ωB97M-V/SMD//B3LYP-D4 with 12 explicit outer waters predicts that [AlF4(H2O)2]− in water (six-coordinate octahedral, total spin 0) has a Σq_IAO(outer H2O) of -0.03 e.
r²SCAN-D4//ωB97X-D3(BJ) gives dissociative electron ionisation of an isolated Mo(C6H6)(CO) molecule into Mo(CO)⁺, neutral C6H6 and 2 outgoing electrons (remark: not checked against measurements) a 0 K thermochemical limit for the reaction of 9.11 eV.
ωB97M-V//ωB97X-D3(BJ) gives the gas-phase dissociation Re(O)Me⁺ → ReMe⁺ + O (remark: not checked against measurements; includes a large, rough spin-orbit shift; a ground state's spin is unsure) a 0 K dissociation energy of 5.18 eV.
DFT (r2SCAN) gives a Ga atom (bonded to 4 O; 3.93 Å from the defect) at an O vacancy (charge +2; the missing O was bonded to 1 In, 2 Ga and 1 Zn; nearest metals Ga at 1.9 Å, Ga at 2.2 Å, Zn at 2.3 Å, In at 2.7 Å and Ga at 3.0 Å) in amorphous In-Ga-Zn oxide (In:Ga:Zn = 2:3:1) (remark: not checked against measurements; a learned potential made the glass; without the cell's charged background, about 0.2 eV higher per unit of positive charge; with the core hole its sign may differ) a Ga 1s BE shift (initial state only) vs. mean Ga BE of the defect-free film of -0.22 eV and an initial-state Ga 1s core-level binding energy shift relative to the same atom in the defect-free structure of 0.33 eV.